Computed values

crystal & space group & functional & field gradient Vzz (Se) [×10²¹ V/m²] & field gradient's asymmetry (Se) \\
\hline
monoclinic Sc₅Se₂ & #15 & r²SCAN & 4.34 & 0.50 \\